## CaAu (Cmcm), (150) surface
DFT (r2SCAN) results
surface energy per unit area: 0.75 J m-2

## lutetium nickel germanide (LuNi2Ge2) (I4/mmm), (1 0 4) surface, no spin
DFT (r2SCAN) results
surface energy per unit area: 1.30 J m-2

## HfMn6Sn6 (P6/mmm), (10-10) surface
RPBE results
surface energy per unit area: 1.03 J m-2

## Y17Ir6SbO36 (P1), (001) surface
DFT (r2SCAN) results
surface energy per unit area: 1.15 J m-2

## scandium magnesium carbide (Sc3MgC) (Pm-3m), (1 1 1) surface
DFT (LDA) results
surface energy per unit area: 1.69 J m-2

## Bi3Te4 (R-3m), (0001) surface
r²SCAN+rVV10 results
surface energy per unit area: 0.17 J m-2

## silver magnesium indium telluride (AgMg2InTe4) (I-42m), (2 1 1) surface
r²SCAN+rVV10 results
surface energy per unit area: 0.52 J m-2

## SbAsS3 (Pnma), (101) surface
r²SCAN+D4 results
surface energy per unit area: 0.23 J m-2